compound & symmetry & case & method & IP [eV] \\
\hline
BaAg2SiSe2Te2 & Fmm2 & (110) surface, 14.5 Å film & DFT-r2SCAN & 5.05 \\
SrAgTaS$_4$ & P2$_1$/m, monoclinic & (100)-oriented surface, t$_{film}$ = 11.8 Å & rev-vdW-DF2 & 5.90 \\